DFT results

* F_O defect in melt-quenched amorphous InGaZnO$_4$ (quench rate: 270 K/ps), O site originally coordinated by two Ga at 1.90 and 2.04 Å and two In at 2.12 and 2.30 Å: HISS (remark: a learned potential made the glass; not checked against measurements; one site in one model) O-vacancy filling reaction energy vs. ½F$_2$ (q$_{empty}$ = 0, q$_{filled}$ = +1, E$_F$ at CBM, favorable below zero) -4.90 eV, O-vacancy filling reaction energy vs. ½F$_2$ (q$_{empty}$ = +2, q$_{filled}$ = +1, E$_F$ at CBM, favorable below zero) -4.04 eV